Computed values

* Ag1 Ga1 S3 Zn1 [Cm]: HSE06+D3 enthalpy of formation -0.72 eV per atom
* ZrRuSb [F-43m]: r²SCAN+rVV10 enthalpy of formation -0.65 eV per atom
* Ba1 Ga1 Na1 S3 [Pnma]: hybrid DFT (HSE06) enthalpy of formation -1.52 eV per atom
* Au2 Cd3 K1 [C2/m]: DFT (r2SCAN) enthalpy of formation -0.23 eV per atom